Calculated properties

GeB$_2$O$_3$F$_2$ (P31m, trigonal); r²SCAN+D4; magnetization M: 0.00 Bohr magnetons per atom